Formula & Space group & Case & Functional & Result \\
\hline
weberite-type La3TaO7 & Cmcm & +0.5% uniaxial strain along [100] & r2SCAN+D3(BJ)+SOC & volume 14.9 Å³/atom \\
Pt$_{3}$Ti$_{2}$ZrGeSi$_{2}$ & Cm & - & PET-OMat-S (machine-learned potential) & formation energy from the elements -0.95 eV per atom \\